YbPd2Si [Pnma] by r2SCAN meta-GGA -> plasma frequency 2.38 eV, rms Fermi velocity 1.47 ×10⁵ m/s, resistivity times mean free path 22.9 ×10⁻¹⁶ Ω m², lowest plasma frequency 1.85 eV, highest plasma frequency 2.93 eV, resistivity times mean free path along best axis 17.4 ×10⁻¹⁶ Ω m²
monoclinic Ti₄PtIn [C2/m] by r2SCAN meta-GGA -> plasma frequency 3.53 eV, rms Fermi velocity 3.53 ×10⁵ m/s, resistivity times mean free path 14.8 ×10⁻¹⁶ Ω m², lowest plasma frequency 2.33 eV, highest plasma frequency 4.73 eV, resistivity times mean free path along best axis 8.62 ×10⁻¹⁶ Ω m²
tetragonal HfTa₄Mo₅ [P4/mmm] by r2SCAN meta-GGA -> plasma frequency 6.70 eV, rms Fermi velocity 5.74 ×10⁵ m/s, resistivity times mean free path 7.11 ×10⁻¹⁶ Ω m², lowest plasma frequency 5.51 eV, highest plasma frequency 7.22 eV, resistivity times mean free path along best axis 6.10 ×10⁻¹⁶ Ω m²
Ta7Ir6B8 [P6/m] by r2SCAN meta-GGA -> plasma frequency 3.08 eV, rms Fermi velocity 3.45 ×10⁵ m/s, resistivity times mean free path 20.4 ×10⁻¹⁶ Ω m², lowest plasma frequency 2.07 eV, highest plasma frequency 4.46 eV, resistivity times mean free path along best axis 10.5 ×10⁻¹⁶ Ω m²
tetragonal LuCoC [P4₂/mmc] by r2SCAN meta-GGA -> plasma frequency 1.18 eV, rms Fermi velocity 1.56 ×10⁵ m/s, resistivity times mean free path 57.8 ×10⁻¹⁶ Ω m², lowest plasma frequency 1.16 eV, highest plasma frequency 1.20 eV, resistivity times mean free path along best axis 53.3 ×10⁻¹⁶ Ω m²
orthorhombic Ta₃V [Cmcm] by r2SCAN meta-GGA -> plasma frequency 3.86 eV, rms Fermi velocity 3.09 ×10⁵ m/s, resistivity times mean free path 11.4 ×10⁻¹⁶ Ω m², lowest plasma frequency 3.73 eV, highest plasma frequency 4.07 eV, resistivity times mean free path along best axis 10.5 ×10⁻¹⁶ Ω m²
monoclinic Ba₃Rh₄Zn₂ [C2/m] by r2SCAN meta-GGA -> plasma frequency 2.02 eV, rms Fermi velocity 3.44 ×10⁵ m/s, resistivity times mean free path 44.7 ×10⁻¹⁶ Ω m², lowest plasma frequency 1.60 eV, highest plasma frequency 2.54 eV, resistivity times mean free path along best axis 27.5 ×10⁻¹⁶ Ω m²
FePd3 [R-3m] by r2SCAN meta-GGA -> plasma frequency 6.14 eV, rms Fermi velocity 5.43 ×10⁵ m/s, resistivity times mean free path 8.49 ×10⁻¹⁶ Ω m², lowest plasma frequency 4.91 eV, highest plasma frequency 6.67 eV, resistivity times mean free path along best axis 7.17 ×10⁻¹⁶ Ω m²